Formula, Symmetry, System, Functional, Calculated largest energy gap near the Fermi level [eV], Calculated HOMO-LUMO gap [eV], Total magnetic moment per cell [μ_B], Highest spin moment of any atom [μ_B]
wolframite-type ScTaO4, P2/c, "Lu substituting for Ta, 12.5% Lu", hybrid DFT (HSE06), 3.810, 1.593, 2, 0.777